* MgPb2SnS4 in P2/m: LDA (VWN) theoretical E_gap 0.0 eV
* TaSi₄C₅ in P3m1, No. 156: SCAN theoretical E_gap 0.0 eV
* CaRhAg in Imma, No. 74: DFT-PBEsol ΔE_f -0.3 eV/atom
* Cs₂CaCd₂Se₄ in C2/m, No. 12, biaxial ε_∥ = -1%, (010) plane: DFT-HSE06 theoretical E_gap 2.5 eV
* MgTi₅ in P6̄m2, No. 187, at 10 GPa: MS-PBEl volume per atom 17 A^3/atom
* Mg₄Sb₂O in I4/mmm, No. 139: DFT (LDA) Hill-averaged shear modulus G_H 35.41 GPa, polycrystalline Young's modulus (Hill) 91.05 GPa, single-crystal elastic constant C11 123.8 GPa, single-crystal elastic constant C12 28.95 GPa, single-crystal elastic constant C13 52.20 GPa
* HgMg₃O₄ in P4̄m2, No. 115: optB88-vdW (remark: doubtful) harmonic mean of the directional hole effective masses 1.093 m0
* Sr₂IrRhIn₄ in Amm2, No. 38: DFT-r2SCAN ΔE_f -0.6 eV/atom
* AlGaPSb in Cc, No. 9: DFT (LDA) longitudinal sound speed in the polycrystalline material 5.371 km/s, transverse elastic wave velocity in the polycrystal 3.089 km/s, Debye characteristic temperature from elastic data 356.2 K
* ScAlN2 in P3m1, at 5 GPa: DFT-HSE06 theoretical lowest direct bandgap 4.500 eV
* YAgSeS in P3m1, No. 156, superlattice period 3 + 3: DFT-PBEsol volume per atom 24 A^3/atom
* La₂O₂ClI in P4mm, No. 99: N12 volume per atom 23 A^3/atom